Simulation summary

PBEsol with a finer k-mesh on r2SCAN+rVV10 geometries run on metal-ferroelectric-metal stack of (111)-oriented Pca2_1 Hf0.5Zr0.5O2 and Ir(111) electrodes at zero bias, 6 cation planes thick, ordered alloy, fcc Ir strained to fit the film, abrupt single-domain model, polarization counted from cubic fluorite, with 1/2 O added and 1/2 H added for each outermost cation at its top interface, polarized away from the top interface (remark: the same calculation in HSE06 missed its lab check) finished: φBn at the interface where P points from the electrode into the film = 2.24 eV, n-type SBH (polarization into the interface) = 2.02 eV, p-type SBH (polarization away from the interface) = 1.78 eV, p-type Schottky barrier with polarisation pointing towards the interface = 2.00 eV
PBEsol with a finer k-mesh on r2SCAN+rVV10 geometries run on shorted PbTiO3 FeCAP (P4mm phase, (001) orientation) with RuO2-terminated SrRuO3(001) on both sides, 17 cation planes thick, ending in PbO, cubic perovskite SrRuO3 strained to fit the film, abrupt single-domain model, with La in place of all the outermost cations at its top interface, polarized away from the top interface (remark: the same calculation in HSE06 missed its lab check; sensitive to spin; carriers spilled into the film in r2SCAN+rVV10, so barriers and fields reflect a pinned band edge, not the interface) finished: φBn at the interface where P points from the electrode into the film = 0.52 eV, n-type SBH (polarization into the interface) = -0.06 eV, p-type SBH (polarization away from the interface) = 1.15 eV, p-type Schottky barrier with polarisation pointing towards the interface = 1.73 eV
PBEsol on r2SCAN+rVV10 geometries run on shorted metal-ferroelectric-metal structure of Pca2_1 Hf0.5Zr0.5O2(001) with Mo(110) as top and bottom electrodes, 8 cation planes thick, ordered alloy, bcc Mo strained to fit the film, abrupt single-domain model, polarization counted from cubic fluorite, with Zr in place of all the outermost cations at its top interface, polarized away from the top interface (remark: the same calculation in HSE06 missed its lab check) finished: φBn at the interface where P points from the electrode into the film = 1.55 eV, n-type SBH (polarization into the interface) = 1.27 eV, p-type SBH (polarization away from the interface) = 2.49 eV, p-type Schottky barrier with polarisation pointing towards the interface = 2.77 eV
r2SCAN+rVV10 run on shorted metal-ferroelectric-metal structure of Pca2_1 HfO2(001) with Mo(110) as top and bottom electrodes, 10 cation planes thick, bcc Mo strained to fit the film, abrupt single-domain model, polarization counted from cubic fluorite (remark: the same calculation in HSE06 missed its lab check) finished: φBn at the interface where P points from the electrode into the film = 1.92 eV, n-type SBH (polarization into the interface) = 2.37 eV, p-type SBH (polarization away from the interface) = 3.05 eV, p-type Schottky barrier with polarisation pointing towards the interface = 2.60 eV
PBEsol on r2SCAN+rVV10 geometries run on wurtzite Al0.67Sc0.33N(0001) capacitor with short-circuited Pt(111) electrodes, 8 cation planes thick, ordered alloy with zigzag chains of the rarer cation, fcc Pt strained to fit the film, single domain, with In in place of all the outermost cations at its top interface, polarized toward the top interface (remark: the same calculation in HSE06 missed its lab check; a band edge is near the Fermi level in r2SCAN+rVV10, so carriers may spill into the film) finished: φBn at the interface where P points from the electrode into the film = 1.67 eV, n-type SBH (polarization into the interface) = 2.88 eV, p-type SBH (polarization away from the interface) = 1.28 eV, p-type Schottky barrier with polarisation pointing towards the interface = 0.07 eV
RPBE on r2SCAN+rVV10 geometries run on shorted metal-ferroelectric-metal structure of Pca2_1 Hf0.5Zr0.5O2(001) with W(111) as top and bottom electrodes, 8 cation planes thick, ordered alloy, bcc W strained to fit the film, abrupt single-domain model, polarization counted from cubic fluorite (remark: the same calculation in HSE06 missed its lab check; the electrode is strained by up to 6.7%) finished: n-type SBH (polarization into the interface) = 2.17 eV
LDA on r2SCAN+rVV10 geometries run on shorted metal-ferroelectric-metal structure of Pca2_1 Hf0.5Zr0.5O2(111) with Ru(0001) as top and bottom electrodes, 6 cation planes thick, ordered alloy, hcp Ru strained to fit the film, abrupt single-domain model, polarization counted from cubic fluorite, with V in place of all the outermost cations and 1/2 O added for each outermost cation at its top interface, polarized toward the top interface (remark: the same calculation in HSE06 missed its lab check; sensitive to spin; the film became distorted at an interface) finished: φBn at the interface where P points from the electrode into the film = 1.59 eV, n-type SBH (polarization into the interface) = 2.32 eV, p-type SBH (polarization away from the interface) = 2.37 eV, p-type Schottky barrier with polarisation pointing towards the interface = 1.63 eV
PBEsol with a finer k-mesh on r2SCAN+rVV10 geometries run on shorted metal-ferroelectric-metal structure of Pca2_1 HfO2(111) with Ru(0001) as top and bottom electrodes, 6 cation planes thick, hcp Ru strained to fit the film, abrupt single-domain model, polarization counted from cubic fluorite, with 1/2 H added for each outermost cation at its top interface, polarized away from the top interface (remark: the same calculation in HSE06 missed its lab check) finished: φBn at the interface where P points from the electrode into the film = 1.94 eV, n-type SBH (polarization into the interface) = 2.02 eV, p-type SBH (polarization away from the interface) = 2.42 eV, p-type Schottky barrier with polarisation pointing towards the interface = 2.34 eV
LDA on r2SCAN+rVV10 geometries run on a shorted capacitor of polar (Pca21) Hf0.5Zr0.5O2 (111) between Pt(111) electrodes, 6 cation planes thick, ordered alloy, fcc Pt strained to fit the film, abrupt single-domain model, polarization counted from cubic fluorite, with 1 O added for each outermost cation at its top interface, polarized toward the top interface (remark: the same calculation in HSE06 missed its lab check; an electrode reconstructed) finished: φBn at the interface where P points from the electrode into the film = 2.24 eV, n-type SBH (polarization into the interface) = 2.89 eV, p-type SBH (polarization away from the interface) = 1.76 eV, p-type Schottky barrier with polarisation pointing towards the interface = 1.11 eV
r2SCAN+rVV10 run on a shorted capacitor of polar (Pca21) Hf0.5Zr0.5O2 (001) between Ti-ended TiN(111) electrodes, 8 cation planes thick, ordered alloy, rock-salt TiN strained to fit the film, single domain, polarization counted from cubic fluorite, with Ga in place of all the outermost cations and 1/2 O removed for each outermost cation at its top interface, polarized away from the top interface (remark: the same calculation in HSE06 missed its lab check; an interface reacted; the film became distorted at an interface) finished: φBn at the interface where P points from the electrode into the film = 2.15 eV, n-type SBH (polarization into the interface) = 0.38 eV, p-type SBH (polarization away from the interface) = 2.49 eV, p-type Schottky barrier with polarisation pointing towards the interface = 4.26 eV
LDA on r2SCAN+rVV10 geometries run on wurtzite ZnO(0001) sandwiched between short-circuited N-terminated WN(0001) electrodes, 8 cation planes thick, NiAs-type WN strained to fit the film, abrupt single-domain model (remark: the same calculation in HSE06 missed its lab check; an electrode reconstructed; a band edge is near the Fermi level in r2SCAN+rVV10, so carriers may spill into the film) finished: φBn at the interface where P points from the electrode into the film = -0.17 eV, n-type SBH (polarization into the interface) = 0.09 eV, p-type SBH (polarization away from the interface) = 0.92 eV, p-type Schottky barrier with polarisation pointing towards the interface = 0.67 eV
PBEsol with a finer k-mesh on r2SCAN+rVV10 geometries run on shorted metal-ferroelectric-metal structure of Pca2_1 ZrO2(111) with Ru(0001) as top and bottom electrodes, 6 cation planes thick, hcp Ru strained to fit the film, abrupt single-domain model, polarization counted from cubic fluorite, with 1/2 O removed for each outermost cation at its top interface, polarized away from the top interface (remark: the same calculation in HSE06 missed its lab check) finished: φBn at the interface where P points from the electrode into the film = 1.19 eV, n-type SBH (polarization into the interface) = 1.55 eV, p-type SBH (polarization away from the interface) = 2.60 eV, p-type Schottky barrier with polarisation pointing towards the interface = 2.24 eV
RPBE on r2SCAN+rVV10 geometries run on wurtzite AlN(0001) capacitor with short-circuited Pt(111) electrodes, 8 cation planes thick, fcc Pt strained to fit the film, abrupt single-domain model, with 1/3 N added for each outermost cation at its top interface, polarized toward the top interface (remark: the same calculation in HSE06 missed its lab check; an electrode reconstructed) finished: φBn at the interface where P points from the electrode into the film = 3.04 eV, n-type SBH (polarization into the interface) = 2.61 eV, p-type SBH (polarization away from the interface) = 1.28 eV, p-type Schottky barrier with polarisation pointing towards the interface = 1.71 eV
HSE06 band edges on the r2SCAN+rVV10 line-up run on (0001)-oriented wurtzite Al0.67Sc0.33N sandwiched between bottom Mo(110) and top W(110) in short circuit, 8 cation planes thick, ordered alloy with zigzag chains of the rarer cation, bcc Mo and bcc W strained to fit the film, abrupt single-domain model, polarized toward the top interface (remark: this method missed its lab check) finished: φBn at the interface where P points from the electrode into the film = 1.43 eV, n-type SBH (polarization into the interface) = 1.85 eV, p-type SBH (polarization away from the interface) = 2.84 eV, p-type Schottky barrier with polarisation pointing towards the interface = 2.42 eV
PBEsol on r2SCAN+rVV10 geometries run on ferroelectric Pca2_1 ZrO2(001) film sandwiched between N-terminated WN(0001) electrodes under short-circuit conditions, 8 cation planes thick, NiAs-type WN strained to fit the film, abrupt single-domain model, polarization counted from cubic fluorite (remark: the same calculation in HSE06 missed its lab check; the electrode is strained by up to 6.8%; an electrode reconstructed) finished: φBn at the interface where P points from the electrode into the film = 0.91 eV, n-type SBH (polarization into the interface) = 2.89 eV, p-type Schottky barrier with polarisation pointing towards the interface = 0.99 eV
RPBE on r2SCAN+rVV10 geometries run on shorted metal-ferroelectric-metal structure of Pca2_1 Hf0.5Zr0.5O2(001) with V(111) as top and bottom electrodes, 8 cation planes thick, ordered alloy, bcc V strained to fit the film, abrupt single-domain model, polarization counted from cubic fluorite (remark: the same calculation in HSE06 missed its lab check; an electrode reconstructed) finished: φBn at the interface where P points from the electrode into the film = 0.92 eV, n-type SBH (polarization into the interface) = 1.13 eV, p-type SBH (polarization away from the interface) = 3.23 eV, p-type Schottky barrier with polarisation pointing towards the interface = 3.02 eV
PBEsol on r2SCAN+rVV10 geometries run on a shorted capacitor of wurtzite GaN (0001) between RuO2-ended SrRuO3(001) electrodes, 8 cation planes thick, cubic perovskite SrRuO3 strained to fit the film, single domain (remark: the same calculation in HSE06 missed its lab check; an electrode reconstructed; an interface reacted; a band edge may be pinned at the Fermi level; in GaN, electron barriers came out too high and hole barriers too low) finished: φBn at the interface where P points from the electrode into the film = 1.26 eV, n-type SBH (polarization into the interface) = 0.18 eV, p-type SBH (polarization away from the interface) = 0.67 eV, p-type Schottky barrier with polarisation pointing towards the interface = 1.75 eV
r2SCAN+rVV10 run on ferroelectric Pca2_1 ZrO2(001) film sandwiched between Ti-terminated TiN(111) electrodes under short-circuit conditions, 8 cation planes thick, rock-salt TiN strained to fit the film, abrupt single-domain model, polarization counted from cubic fluorite, with 1/2 O added for each outermost cation at its top interface, polarized away from the top interface (remark: the same calculation in HSE06 missed its lab check; a band edge is near the Fermi level in r2SCAN+rVV10, so carriers may spill into the film; electrons in the film probably pin an interface's barrier) finished: φBn at the interface where P points from the electrode into the film = 0.56 eV, n-type SBH (polarization into the interface) = 0.24 eV, p-type SBH (polarization away from the interface) = 3.86 eV, p-type Schottky barrier with polarisation pointing towards the interface = 4.19 eV
RPBE on r2SCAN+rVV10 geometries run on short-circuited TiN(111)/Al0.67Sc0.33N(0001)/TiN(111) capacitor with a wurtzite film and Ti-terminated electrodes, 8 cation planes thick, ordered alloy with zigzag chains of the rarer cation, rock-salt TiN strained to fit the film, single domain, with Si in place of all the outermost cations at its top interface, polarized away from the top interface (remark: the same calculation in HSE06 missed its lab check; the electrode is strained by up to 5.6%; an interface reacted; carriers spilled into the film in r2SCAN+rVV10, so barriers and fields reflect a pinned band edge, not the interface) finished: φBn at the interface where P points from the electrode into the film = -0.41 eV, n-type SBH (polarization into the interface) = 1.74 eV, p-type SBH (polarization away from the interface) = 3.59 eV, p-type Schottky barrier with polarisation pointing towards the interface = 1.45 eV
RPBE on r2SCAN+rVV10 geometries run on PbZr0.5Ti0.5O3(001) thin-film capacitor (polar tetragonal P4mm phase) with TiC(001) electrodes at zero bias (short circuit), 16 cation planes thick, ending in (Zr,Ti)O2 below and PbO above, ordered alloy, rock-salt TiC strained to fit the film, abrupt single-domain model, polarized away from the top interface (remark: the same calculation in HSE06 missed its lab check; the electrode is strained by up to 7.7%; carriers spilled into the film in r2SCAN+rVV10, so barriers and fields reflect a pinned band edge, not the interface) finished: φBn at the interface where P points from the electrode into the film = 1.37 eV, n-type SBH (polarization into the interface) = -0.11 eV, p-type SBH (polarization away from the interface) = 1.15 eV, p-type Schottky barrier with polarisation pointing towards the interface = 2.62 eV
r2SCAN+rVV10 run on shorted metal-ferroelectric-metal structure of Pca2_1 ZrO2(001) with Mo(110) as top and bottom electrodes, 10 cation planes thick, bcc Mo strained to fit the film, abrupt single-domain model, polarization counted from cubic fluorite (remark: the same calculation in HSE06 missed its lab check) finished: φBn at the interface where P points from the electrode into the film = 1.43 eV, n-type SBH (polarization into the interface) = 1.40 eV, p-type SBH (polarization away from the interface) = 2.97 eV, p-type Schottky barrier with polarisation pointing towards the interface = 3.00 eV
HSE06 band edges on the r2SCAN+rVV10 line-up run on short-circuited capacitor of tetragonal P4mm PbTiO3 (001) between a SrO-terminated SrRuO3(001) bottom electrode and a Pd(001) top electrode, 17 cation planes thick, ending in TiO2, cubic perovskite SrRuO3 and fcc Pd strained to fit the film, abrupt single-domain model, polarized toward the top interface (remark: this method missed its lab check; sensitive to spin; a band edge is near the Fermi level in r2SCAN+rVV10, so carriers may spill into the film) finished: φBn at the interface where P points from the electrode into the film = 1.91 eV, n-type SBH (polarization into the interface) = 0.52 eV, p-type SBH (polarization away from the interface) = 0.91 eV, p-type Schottky barrier with polarisation pointing towards the interface = 2.29 eV
TASK on r2SCAN+rVV10 geometries run on a shorted capacitor of polar (Pca21) Hf0.5Zr0.5O2 (001) between RuAl(110) electrodes, 8 cation planes thick, ordered alloy, CsCl-type RuAl strained to fit the film, abrupt single-domain model, polarization counted from cubic fluorite, with 1/2 O removed and 1/2 F added for each outermost cation at its top interface, polarized toward the top interface (remark: the same calculation in HSE06 missed its lab check) finished: φBn at the interface where P points from the electrode into the film = 2.05 eV, n-type SBH (polarization into the interface) = 2.64 eV, p-type SBH (polarization away from the interface) = 3.30 eV, p-type Schottky barrier with polarisation pointing towards the interface = 2.71 eV
PBEsol with a finer k-mesh on r2SCAN+rVV10 geometries run on a shorted capacitor of polar (Pca21) Hf0.5Zr0.5O2 (001) between O-ended RuO2(100) electrodes, 8 cation planes thick, ordered alloy, rutile RuO2 strained to fit the film, abrupt single-domain model, polarization counted from cubic fluorite, with 1/2 H added for each outermost cation at its top interface, polarized away from the top interface (remark: the same calculation in HSE06 missed its lab check; sensitive to spin) finished: φBn at the interface where P points from the electrode into the film = 2.65 eV, n-type SBH (polarization into the interface) = 1.66 eV, p-type SBH (polarization away from the interface) = 1.37 eV, p-type Schottky barrier with polarisation pointing towards the interface = 2.36 eV
LDA on r2SCAN+rVV10 geometries run on wurtzite Al0.67Sc0.33N(0001) capacitor with short-circuited Mo(110) electrodes, 8 cation planes thick, ordered alloy with zigzag chains of the rarer cation, at -2% biaxial strain, bcc Mo strained to fit the film, abrupt single-domain model (remark: the same calculation in HSE06 missed its lab check; the electrode is strained by up to 6.3%) finished: φBn at the interface where P points from the electrode into the film = 0.85 eV, n-type SBH (polarization into the interface) = 1.42 eV, p-type SBH (polarization away from the interface) = 2.19 eV, p-type Schottky barrier with polarisation pointing towards the interface = 1.62 eV
PBEsol in Quantum ESPRESSO on r2SCAN+rVV10 geometries run on short-circuited metal-ferroelectric-metal stack of orthorhombic Pca2_1 ZrO2(001) with NiO2-terminated LaNiO3(001) on both sides, 8 cation planes thick, cubic perovskite LaNiO3 strained to fit the film, abrupt single-domain model, polarization counted from cubic fluorite (remark: the same calculation in HSE06 missed its lab check; the electrode is strained by up to 5.7%; an electrode reconstructed; sensitive to spin; carriers spilled into the film in r2SCAN+rVV10, so barriers and fields reflect a pinned band edge, not the interface) finished: φBn at the interface where P points from the electrode into the film = 3.73 eV, n-type SBH (polarization into the interface) = 3.73 eV, p-type SBH (polarization away from the interface) = 0.14 eV, p-type Schottky barrier with polarisation pointing towards the interface = 0.13 eV
PBEsol with a finer k-mesh on r2SCAN+rVV10 geometries run on shorted MIM capacitor with a wurtzite GaN(0001) layer and SrMoO3(001) electrodes (MoO2 termination), 8 cation planes thick, cubic perovskite SrMoO3 strained to fit the film, abrupt single-domain model (remark: the same calculation in HSE06 missed its lab check; a band edge is near the Fermi level in r2SCAN+rVV10, so carriers may spill into the film; in GaN, electron barriers came out too high and hole barriers too low) finished: φBn at the interface where P points from the electrode into the film = 1.17 eV, n-type SBH (polarization into the interface) = 0.09 eV, p-type SBH (polarization away from the interface) = 0.76 eV, p-type Schottky barrier with polarisation pointing towards the interface = 1.84 eV
RPBE on r2SCAN+rVV10 geometries run on metal-ferroelectric-metal stack of (111)-oriented Pca2_1 Hf0.5Zr0.5O2 and Rh(111) electrodes at zero bias, 6 cation planes thick, ordered alloy, fcc Rh strained to fit the film, abrupt single-domain model, polarization counted from cubic fluorite, with 1/2 O removed and 1/2 F added for each outermost cation at its top interface, polarized toward the top interface (remark: the same calculation in HSE06 missed its lab check) finished: φBn at the interface where P points from the electrode into the film = 1.82 eV, n-type SBH (polarization into the interface) = 1.79 eV, p-type SBH (polarization away from the interface) = 2.29 eV, p-type Schottky barrier with polarisation pointing towards the interface = 2.32 eV
HSE06 band edges on the r2SCAN+rVV10 line-up run on t-PbTiO3(001) (space group P4mm) between Ru-terminated RuAl(001) electrodes in short circuit, 16 cation planes thick, ending in TiO2 below and PbO above, CsCl-type RuAl strained to fit the film, abrupt single-domain model, polarized toward the top interface (remark: this method missed its lab check; the electrode is strained by up to 8.0%) finished: φBn at the interface where P points from the electrode into the film = 1.26 eV, n-type SBH (polarization into the interface) = 0.99 eV, p-type SBH (polarization away from the interface) = 1.68 eV, p-type Schottky barrier with polarisation pointing towards the interface = 1.94 eV
HSE06 band edges on the r2SCAN+rVV10 line-up run on a shorted capacitor of wurtzite Al0.86Sc0.14N (0001) between N-ended NbN(111) electrodes, 8 cation planes thick, ordered alloy with zigzag chains of the rarer cation, rock-salt NbN strained to fit the film, single domain (remark: this method missed its lab check; an electrode reconstructed; an interface reacted) finished: φBn at the interface where P points from the electrode into the film = 3.41 eV, n-type SBH (polarization into the interface) = 2.83 eV, p-type SBH (polarization away from the interface) = 1.16 eV, p-type Schottky barrier with polarisation pointing towards the interface = 1.74 eV
HSE06 band edges on the r2SCAN+rVV10 line-up run on a shorted capacitor of polar (Pca21) Hf0.5Zr0.5O2 (001) between TaC(110) electrodes, 8 cation planes thick, ordered alloy, rock-salt TaC strained to fit the film, abrupt single-domain model, polarization counted from cubic fluorite (remark: this method missed its lab check) finished: φBn at the interface where P points from the electrode into the film = 2.41 eV, n-type SBH (polarization into the interface) = 1.20 eV, p-type SBH (polarization away from the interface) = 3.32 eV, p-type Schottky barrier with polarisation pointing towards the interface = 4.53 eV
r2SCAN+rVV10 run on shorted metal-ferroelectric-metal structure of Pca2_1 ZrO2(001) with W(110) as top and bottom electrodes, 10 cation planes thick, bcc W strained to fit the film, abrupt single-domain model, polarization counted from cubic fluorite (remark: the same calculation in HSE06 missed its lab check) finished: φBn at the interface where P points from the electrode into the film = 1.61 eV, n-type SBH (polarization into the interface) = 1.91 eV, p-type SBH (polarization away from the interface) = 2.79 eV, p-type Schottky barrier with polarisation pointing towards the interface = 2.50 eV